Computed values

With ωB97M-V/C-PCM//B3LYP-D4, we obtain for aqueous Nb–N bond cleavage by H₂O₂ (O–O bond intact) in the NbO(OH)₂-NHNbO(OH)₂ cluster model of an oxidized niobium nitride surface (microsolvated by 3 extra waters, 1 mol/L etchant, metal binds the entering ligand first) (remark: this method missed its lab check; the change with temperature is unreliable; rough, as its top isn't a saddle; the metal has fewer neighbors than in many solids, so may react far more easily than its film; the metal may hold too few waters; ωB97M-V's barriers on metals are below measured ones; forms with a further bridge, which can be much lower, were left out) a log10 of the Eyring rate per bond in s⁻¹ (80 °C, 1 mol/L of etchant) of 6.9. With PBE0-D3(BJ)/SMD//B3LYP-D4, we obtain for the aqueous cleavage of the Si-Br bond of Si(SiH3)3-Br (a cluster model of silicon after a halogen's etch) by water (helped by NH4⁺) (3 further explicit waters, etchant at 1 mol/L, associative path) (remark: this method missed its lab check; the change with temperature is unreliable) a log10 of the Eyring rate per bond in s⁻¹ (80 °C, 1 mol/L of etchant) of 5.5. Calculations on the aqueous cleavage of the Si-C bond of Si(OH)3-CH2NH2 (a cluster model of a low-k film, as made or after a plasma) by water (associative pathway in pure water, 3 extra explicit H2O) with LC-ωPBE-D3(BJ)/SMD//B3LYP-D4 (remark: this method missed its lab check; the change with temperature is unreliable) yield a log10 of the Eyring rate per bond in s⁻¹ (80 °C, in pure water) of -4.9 and a log10 of the Eyring rate per bond in s⁻¹ (160 °C, in pure water) of -3.2. With r²SCAN-D4/SMD//B3LYP-D4, we obtain for the aqueous Si(OSiH₃)₂(OCH₃)-OSiH₃ + F⁻ reaction (Si–O cleavage, SiO₂ cluster model) (with 3 extra explicit water molecules and 1 M etchant, via an associative route) (remark: this method missed its lab check; the change with temperature is unreliable) a log10 of the Eyring rate per bond in s⁻¹ (80 °C, 1 mol/L of etchant) of 0.1. Calculations on aqueous-phase rupture of the Sn–N linkage in Sn(OH)₃-NHSn(OH)₃, a molecular model of surface-oxidised tin nitride, by water alone (neat H₂O, hydrolytic route, 3 added explicit H₂O) with LC-ωPBE-D3(BJ)/SMD//B3LYP-D4 (remark: this method missed its lab check; the change with temperature is unreliable; the metal has fewer neighbors than in many solids, so may react far more easily than its film; the metal may hold too few waters; ωB97M-V's barriers on metals are below measured ones; forms with a further bridge, which can be much lower, were left out) yield a log10 of the Eyring rate per bond in s⁻¹ (80 °C, in pure water) of 5.0 and a log10 of the Eyring rate per bond in s⁻¹ (160 °C, in pure water) of 6.6. Calculations on Si-N bond breaking by H2O (H₃PO₄-assisted, aqueous, Si3N4 cluster model SiF₃-N(SiH₃)₂) (with 3 extra explicit water molecules and 1 M etchant, via an associative route) with ωB97M-V/C-PCM//B3LYP-D4 (remark: this method missed its lab check; the change with temperature is unreliable; a lower path may exist; ωB97M-V's Si-N barriers are far below those from measured etch rates) yield a log10 of the Eyring rate per bond in s⁻¹ (80 °C, 1 mol/L of etchant) of 4.2 and a log10 of the Eyring rate per bond in s⁻¹ (160 °C, 1 mol/L of etchant) of 3.6. Calculations on Ge–Ge oxidation by H₂O₂(aq) in the GeH₂(OH)-GeH₃ cluster model of Ge (extra explicit H2O: 3, etchant: 1 mol/L, reaction type: multistep oxidation) with ωB97M-V/C-PCM//B3LYP-D4 (remark: this method missed its lab check; the change with temperature is unreliable; ωB97M-V's barriers for Ge and SiGe are far above those from measured etch rates) yield a log10 of the Eyring rate per bond in s⁻¹ (80 °C, 1 mol/L of etchant) of -11.0. With DLPNO-CCSD(T)/CBS//B3LYP-D4 plus ωB97M-V/SMD solvation, we obtain for the F⁻-assisted hydrolysis of the Si–Si bond in the silicon cluster model Si(SiH₃)F₂-SiH₃ in aqueous solution (with 3 extra explicit water molecules and 1 M etchant, via an associative route) (remark: this method missed its lab check; the change with temperature is unreliable) a log10 of the Eyring rate per bond in s⁻¹ (80 °C, 1 mol/L of etchant) of 1.1. Calculations on the Si-N bond-breaking reaction in wet etching of silicon nitride (modeled as a Si(NH₂)₃-NH₂ cluster) by aqueous HF₂⁻ with NH₄⁺ (extra explicit H2O: 3, etchant: 1 mol/L, preassociated, mechanism: associative) with r²SCAN-D4/SMD//B3LYP-D4 (remark: this method missed its lab check; the change with temperature is unreliable; ωB97M-V's Si-N barriers are far below those from measured etch rates) yield a log10 of the Eyring rate per bond in s⁻¹ (80 °C, 1 mol/L of preassociated etchant) of 8.7. Calculations on the aqueous cleavage of the Ga-O bond of Ga(OH)2(H2O)-OSi(OH)3 (a cluster model of a silicate of Ga) by acid hydrolysis with H3O⁺ (hydrolytic pathway, 1 M etchant, 3 added explicit waters) with PBE0-D3(BJ)/SMD//B3LYP-D4 (remark: this method missed its lab check; the change with temperature is unreliable; the metal has fewer neighbors than in many solids, so may react far more easily than its film; the metal may hold too few waters; ωB97M-V's barriers on metals are below measured ones; forms with a further bridge, which can be much lower, were left out) yield a log10 of the Eyring rate per bond in s⁻¹ (80 °C, 1 mol/L of etchant) of 7.7 and a log10 of the Eyring rate per bond in s⁻¹ (160 °C, 1 mol/L of etchant) of 6.8. Calculations on the aqueous cleavage of the Si-O bond of Si(OH)3-OH by HF2⁻ (1 further explicit water, etchant at 1 mol/L, associative path) with DLPNO-CCSD(T)/CBS//B3LYP-D4 plus ωB97M-V/SMD solvation (remark: this method missed its lab check; the change with temperature is unreliable; with so few waters the separated reactants lie too high, so the etchant seems too reactive) yield a log10 of the Eyring rate per bond in s⁻¹ (80 °C, 1 mol/L of etchant) of 6.1. Calculations on the aqueous cleavage of the Si-O bond of Si(OH)2-O in the ring Si(OH)2O(Si(OH)2O)3 (a cluster model of SiO2) by OH⁻ (3 further explicit waters, etchant at 1 mol/L, associative path) with ωB97M-V/C-PCM//B3LYP-D4 (remark: this method missed its lab check; the change with temperature is unreliable) yield a log10 of the Eyring rate per bond in s⁻¹ (80 °C, 1 mol/L of etchant) of 5.5.